Computed values

1. clean W(110), etch step CH3F(g) → CH3 (on 3 W) + F (on 1 W) (CH3F breaking its C-F bond), 1.13 nm^2 surface supercell: r2SCAN+rVV10 F-C distance at the transition state (a bond that the reaction breaks) 1.90 Å, lower bound on the transition state's imaginary frequency 636 cm-1